[MoO<sub>2</sub>F<sub>3</sub>(OH)]³⁻ anion in water, spin-1/2, in a distorted octahedral environment by ωB97M-V/SMD//B3LYP-D4 with no outer waters => IAO-derived charge on the molybdenum atom 1.78 e, mean IAO partial charge on the F ligands -0.76 e, mean q<sub>IAO</sub> per oxo ligand -0.93 e, q<sub>IAO</sub>(OH ligand) -0.63 e, most positive IAO partial charge among the hydrogen atoms 0.364 e, unpaired spin population on the Mo atom 0.84
amorphous Ga2O3, O atom (bonded to 4 Ga; 3.73 Å from the defect) at interstitial H (charge +1; as a hydroxyl; nearest metals Ga at 2.2 Å, Ga at 2.3 Å, Ga at 2.6 Å, Ga at 2.9 Å and Ga at 2.9 Å) by r2SCAN (remark: such values missed their lab check; a learned potential made the glass; includes a lasting rearrangement of the glass; the sign means little, as η is near 1) => ¹⁷O QCC (C_Q) -1.27 MHz, EFG tensor asymmetry 0.99
a 2-atom Sn cluster on α-cristobalite SiO2(101) with 4.9 F per nm², unreacted with the surface by PBEsol (remark: the same calculation in r2SCAN+rVV10 missed its lab check; the flat form isn't level) => energy of the heaped or upright form less the flat-lying form -0.01 eV
near-interfacial V_O in model 2 of an amorphous SiO<sub>2</sub>/InGaZnO<sub>4</sub> bilayer, both layers amorphous, 1.8 Å from interface 2 in a-SiO<sub>2</sub>, coordinated by 1 In and 1 Si by HSE06 (remark: one site in one model; shallow levels aren't counted) => stable charge state across the a-InGaZnO<sub>4</sub> band gap 2 e
reconstructed hydroxylated (0001) surface of hexagonal La<sub>2</sub>O<sub>3</sub>, carrying OH groups, following adsorption of 5.0 HCl per nm², 1.20 nm² slab cell by r2SCAN+rVV10 (remark: a rebuilt layer, which a real surface needn't reach; from a provisional projection) => arithmetic mean of the H-O ICOHP over added H atoms bonded to 1 O -9.53 eV, mean ICOBI per H–O bond, added H with 1 O neighbours 0.74
amorphous InGaZnO4 (cooled at 270 K/ps), O atom (bonded to 2 Ga and 1 Zn; 2.99 Å from the defect) at an O vacancy holding two H (charge 0; as two H on metals; the missing O was bonded to 2 In and 1 Ga; nearest metals Ga at 1.8 Å, In at 2.3 Å, Zn at 2.8 Å, In at 2.9 Å and Zn at 3.5 Å) by LAK on r2SCAN geometries (remark: such values missed their lab check; a learned potential made the glass; includes a lasting rearrangement of the glass) => ¹⁷O QCC (C_Q) 5.15 MHz
ordered Ge<sub>0.25</sub>Si<sub>0.75</sub> (P-4m2), H substitutional on Ge, ordered phase of the alloy by r2SCAN (remark: may be far off, from a poor partition) => Bader charge on H for defect charge state q = 0 -0.69 e, Bader charge on H for defect charge state q = -1 -0.69 e
2H-WSe2 (P63/mmc), Li on W's site, with the pure elements as reservoirs by r2SCAN+rVV10 with HSE06 band edges (remark: a lower state may be missing; not checked against measurements) => formation energy for E<sub>F</sub> in the middle of the band gap 2.77 eV, ground-state defect charge for E<sub>F</sub> − E<sub>V</sub> = E<sub>g</sub>/2 -1 e
SnO2 (P42/mnm) with Br on 3.12% of the O sites (1.7×10²¹ cm⁻³), periodic array of neutral dopants, at the undoped r2SCAN lattice, site symmetry m, no spin-orbit coupling by TASK on r2SCAN geometries (remark: not checked against measurements; another form is close in energy, and other methods may prefer it) => E<sub>F</sub> − E<sub>CBM</sub> of the pure host at equal electron concentration with a homogeneous compensating background charge 1.505 eV
amorphous In-Ga-Zn oxide (In:Ga:Zn = 4:1:1), O atom (neighbours Ga at 1.80 Å (which has 4 O), Ga at 1.92 Å (5 O), In at 2.11 Å (5 O); 3.92 Å from the defect) at interstitial H (charge -1; as H on metal; nearest metals In at 1.8 Å, Zn at 2.1 Å, In at 2.6 Å, Zn at 2.8 Å and In at 3.0 Å) by LAK on r2SCAN geometries (remark: such values missed their lab check; a learned potential made the glass; usually not the lowest form at this charge; the sign means little, as η is near 1) => ¹⁷O QCC (C_Q) 4.51 MHz, EFG tensor asymmetry 0.97
gaseous Ta(GeH3)Cl4⁻, doublet, anion of: tetrachloro(germyl)tantalum by ωB97X-D3(BJ) => lowest Hirshfeld spin population on a single Cl atom 0.01, highest Hirshfeld-partitioned spin population at a single Cl center 0.08
c-elemental silicon, interstitial Mn atom, charge 0, spin 3/2, about C3v symmetry, nucleus: Mn with 10 Si at 2.42 to 2.79 Å, part of the defect and with the most spin by r2SCAN on HSE06 geometries => site spin magnetisation (Voronoi-cell integration) 3.189 electrons
wurtzite AlN with Ga on 8.33% of the cation sites and Y on 8.33% of the cation sites, stress-free, one quasi-random Al40Ga4Y4N48 cell, single domain by r2SCAN+rVV10 (remark: not checked against measurements) => piezoelectric modulus e<sub>33</sub> 1.56 C/m2, piezoelectric modulus e<sub>31</sub> -0.60 C/m2, piezoelectric modulus e<sub>15</sub> -0.38 C/m2, clamped-film piezoelectric coefficient e<sub>31</sub>,f -1.14 C/m2
diamond-cubic Ge (Fd-3m), Hf on Ge's site by r2SCAN => r<sub>min</sub>(Hf–Ge), charge state q = 0 2.64 Å, displacement of Hf from the lattice site in charge state 0 2.09 Å, r<sub>min</sub>(Hf–Ge), charge state q = -1 2.63 Å, displacement of Hf from the lattice site in charge state -1 2.17 Å
B at the Σ13 (31-40)[0001] symmetric tilt grain boundary in hcp Ru, most stable site, one solute atom per 0.83 nm² by r2SCAN => r<sub>min</sub>(B–Ru) measured from the solute 2.01 Å, net Bader charge of the B solute -0.08 e, Voronoi volume of the B solute 10.1 Å3
reaction SiBr* + H* → HBr* + Si* on Si/Ti-terminated C54-TiSi2(131) (axes a < b < c) by harmonic transition-state theory on rev-vdW-DF2 (remark: this method missed its lab check on barriers; a lower minimum lies just before the saddle; the saddle is mainly another motion than the bond's breaking) => base-10 logarithm of the per-site forward rate constant in s⁻¹ at 200 °C and unit coverages 5.8, base-10 logarithm of the per-site forward rate constant in s⁻¹ at 300 °C and unit coverages 7.3, base-10 logarithm of the per-site forward rate constant in s⁻¹ at 400 °C and unit coverages 8.3